Calculated properties

r2SCAN gives ordered Hf₀.₅Zr₀.₅Nb (Cmm2) a Drude plasma frequency of 4.88 eV, a r.m.s. Fermi speed of 3.70 ×10⁵ m/s, a product of resistivity and mean free path of 8.29 ×10⁻¹⁶ Ω m², a minimum plasma frequency of 3.87 eV, a largest intraband plasma frequency of 5.71 eV and a ρ × λ (best axis) of 6.33 ×10⁻¹⁶ Ω m².

r2SCAN gives SrCu₂Si (R-3m) a Drude plasma frequency of 5.10 eV, a r.m.s. Fermi speed of 8.18 ×10⁵ m/s, a product of resistivity and mean free path of 16.2 ×10⁻¹⁶ Ω m², a minimum plasma frequency of 3.33 eV, a largest intraband plasma frequency of 5.78 eV and a ρ × λ (best axis) of 13.2 ×10⁻¹⁶ Ω m².